{"formula": "Ac2YK3Se6", "sg": "C2/m", "xc": "r²SCAN+rVV10", "V_zz at the Y nucleus [×10²¹ V/m²]": 2.50, "asymmetry parameter η of the Y EFG tensor": 0.33, "V_zz at the Ac nucleus [×10²¹ V/m²]": 9.89, "asymmetry parameter η of the Ac EFG tensor": 0.53}
{"formula": "Sr2NBr", "sg": "R-3m", "xc": "DFT-r2SCAN", "V_zz at the Sr nucleus [×10²¹ V/m²]": 3.06, "asymmetry parameter η of the Sr EFG tensor": 0.00, "Sr quadrupolar coupling constant C_Q (absolute value) [MHz]": 22.5, "maximum strontium nuclear quadrupole resonance (NQR) frequency [MHz]": 3.76, "V_zz at the N nucleus [×10²¹ V/m²]": 1.05, "asymmetry parameter η of the N EFG tensor": 0.00}
{"formula": "CuPdRhMg3Y3", "sg": "P-6", "xc": "DFT-r2SCAN", "V_zz at the Y nucleus [×10²¹ V/m²]": 3.62, "asymmetry parameter η of the Y EFG tensor": 0.64, "V_zz at the Mg nucleus [×10²¹ V/m²]": -0.37, "asymmetry parameter η of the Mg EFG tensor": 0.44, "Mg quadrupolar coupling constant C_Q (absolute value) [MHz]": 1.78, "maximum magnesium nuclear quadrupole resonance (NQR) frequency [MHz]": 0.515}
{"formula": "NiUAs2", "sg": "P4/nmm", "xc": "DFT-r2SCAN", "V_zz at the Ni nucleus [×10²¹ V/m²]": 2.52, "asymmetry parameter η of the Ni EFG tensor": 0.12, "Ni quadrupolar coupling constant C_Q (absolute value) [MHz]": 9.87, "maximum nickel nuclear quadrupole resonance (NQR) frequency [MHz]": 4.94}